{"formula": "CH₃CH₂I adsorbed on the Ru(0001) surface with 2.5 preadsorbed acetylacetonate ligands per nm²", "case": "1.59 nm² cell, acac: acetylacetonate", "xc": "optB88-vdW//rev-vdW-DF2", "remark": "the same calculation in rev-vdW-DF2 missed its lab check on clean surfaces; the clean surface's cell may differ in width", "change in adsorbate binding energy from the clean surface (positive = weakened, negative = strengthened) [eV]": -0.12}
{"formula": "the reaction Si3H8* → SiH3SiHSiH3* + H* on Si-terminated MnP-type RhSi(011) (axes b < a < c) precovered with 8.8 Cl per nm²", "case": "1.58 nm² cell", "xc": "rev-vdW-DF2", "remark": "this method missed its lab check on clean surfaces' barriers; the barrier may be far too high, as the path may not begin at the reactant's lowest pose; the layer rearranges into a higher form than its reference, and a lower one may exist; the barrier may be too low, as DFT didn't follow the whole path", "activation energy from the adsorbed reactant [eV]": 0.57, "transition-state level on the energy profile, with the gas-phase reactant as zero [eV]": -0.13}